Co (space group Fm-3m), Mn-N pair (Mn on Co's site and interstitial N), 108-site supercell / r2SCAN / distance between the manganese and nitrogen atoms in the most energetically favorable arrangement found 1.91 Å